| Compound | System | Method | Remark | Result |
|---|---|---|---|---|
| a Si dangling bond (backed by three Si) near the interface of SiO2 on Si(001) (model 3) | 0.8 Å into the Si from interface 2, total charge 0, reaction: Si• + HCl → Si-Cl + H | HISS | one path at one site in one model; the released atom ends up bonded, not free; may include a change elsewhere in the stack; not checked against measurements | transition-state energy, ETS, with the bare neutral dangling bond and HCl in the gas phase as the energy zero 1.59 eV; FS energy referenced to the separated reactants, neutral dangling bond and gas-phase HCl 0.42 eV |
| In DB (neighbors: 2 As, 1 O) near the HfO2/InAs(001) interface (In-terminated InAs) | 0.3 Å into the InAs from interface 1, the upper cation-terminated (001) face of InAs against HfO2, total charge 0, reaction: In• + HCl → In-Cl + H | RPBE | one path at one site in one model; the released atom ends up bonded, not free; not checked against measurements | transition-state energy, ETS, with the bare neutral dangling bond and HCl in the gas phase as the energy zero 1.80 eV |